Computed values

[RPBE//r²SCAN+rVV10] hydroxylated α-Al2O3(0001), with 15.3 bridging OH per nm², reaction O-H* + SiH3Me → O-SiH2Me* + H2 (first ligand exchange), in-plane supercell area of 1.37 nm² (remark: r2SCAN+rVV10 missed its lab check on barriers; a higher saddle may lie on the way): E_a (from the adsorbed state) = 1.67 eV, transition state energy E_TS referenced to the non-interacting reactants = 1.84 eV, reverse barrier from the adsorbed products = 1.83 eV, effective activation barrier E_eff (maximum height of any state above any preceding state, desorption included) = 1.84 eV